At the DFT-r2SCAN level, a C dopant on a N site in beta-Si3N4 (space group No. 176) (charge state +1, at the N site with 3 Si neighbors at 1.73 Å) (remark: such values missed their lab check) shows an initial-state N 1s binding-energy shift from the perfect crystal (one atom 1.7 Å from the defect's centre) of 3.25 eV, an initial-state N 1s binding-energy shift from the perfect crystal (mean over 3 atoms 2.7 Å from the defect's centre) of 0.36 eV, an initial-state N 1s binding-energy shift from the perfect crystal (mean over 3 atoms 2.9 Å from the defect's centre) of 0.39 eV, an initial-state N 1s binding-energy shift from the perfect crystal (mean over 2 atoms 3.2 Å from the defect's centre) of 0.60 eV, an initial-state N 1s binding-energy shift from the perfect crystal (one atom 3.4 Å from the defect's centre) of 0.67 eV and an initial-state N 1s binding-energy shift from the perfect crystal (mean over 3 atoms 4.4 Å from the defect's centre) of 0.73 eV.

According to r2SCAN ΔSCF on r2SCAN+rVV10 geometries, a C atom (bonded to 3 C and Ru; one of 3 alike) of intact adsorbed (2,4-dimethylpentadienyl)(ethylcyclopentadienyl)ruthenium on dehydrated amorphous SiO2 with strained, exposed Si sites and 1.4 free OH/nm² (surface coverage 0.69 nm⁻²) (remark: its lab check passed, but had no case like this; one small patch, and a learned potential made the glass; the surface is metastable, as it has a lower form) has a core-level C 1s binding energy (from the vacuum level of the adsorbate-free surface, calibrated to one measured line) of 291.94 eV.